Calculated properties

Within HSE06-D3(BJ)//r2SCAN+rVV10, the reaction [C2F3O2]* + Mo(CO)6 → [C2F3O2]Mo(CO)5* + CO at a full inhibitor layer of CF3COOH (bound by CF3COOH + OH* → C2O2F3* + H2O; 3.6 per nm²), less one molecule per cell, on OH-terminated amorphous Al$_{2}$O$_{3}$ (7.2 OH nm⁻²) (1.11 nm² cell) (remark: not checked against measurements; one patch of a glass that a learned potential made; the slab has a lower form) is found to have an apparent barrier (transition state vs. separated reactants) of 0.56 eV, an activation barrier relative to the adsorbed state of 1.51 eV, an adsorbed-product state energy with respect to the isolated reactants of 0.39 eV and a reaction energy including product desorption, relative to the separated reactants of 0.63 eV.

The reaction O-H* + Ru(tmm)(CO)3 → O-Ru(CO)3(tmm·H)* (Ru(tmm)(CO)3 = tricarbonyl(trimethylenemethane)ruthenium) at a full inhibitor layer of acetic acid (bound by AcOH + OH* → C2H3O2* + H2O; 5.6 per nm²), less one molecule per cell, on OH-covered Cu$_{2}$O(100) (5.6 bridging OH per nm²), a model for native Cu oxide (1.43 nm² cell) was studied in r2SCAN+rVV10 (remark: not checked against measurements; other bonds change too), where its apparent barrier (transition state vs. separated reactants) equals 1.09 eV, its activation barrier relative to the adsorbed state equals 1.80 eV, its ΔE$_{TS}$, inhibited minus uninhibited surface, each at its best site equals 0.90 eV and its adsorbed-product state energy with respect to the isolated reactants equals 0.51 eV.

The reaction Si-O + HF → Si-F + H-O of one molecule with one Si-O bond in non-crystalline SiO$_{2}$ (at one 1.62 Å bond picked as typical, with the attacked Si bonded to 4 O, and the leaving O to 2 Si at an angle of 128° to the bond) was studied in rev-vdW-DF2 on r2SCAN+rVV10 geometries (remark: barely checked against measurements; a learned potential made the glass; probably about 0.2 eV too low, to judge by coupled cluster on molecules), where its reaction barrier measured from the free molecule and the empty glass equals 0.90 eV and its E$_{TS}$ − E(lowest state of the molecule beside the bond) equals 1.16 eV.

The reaction MoOCl4 → MoOCl3* + Cl* at a full inhibitor layer of butanethiol (bound by BuSH → C4H9* + S* + ½ H2; 2.7 per nm²), less one molecule per cell, on bare W(110) (1.48 nm² cell) was studied in optB88-vdW//r2SCAN+rVV10 (remark: not checked against measurements), where its apparent barrier (transition state vs. separated reactants) equals -4.55 eV and its activation barrier relative to the adsorbed state equals 0.15 eV.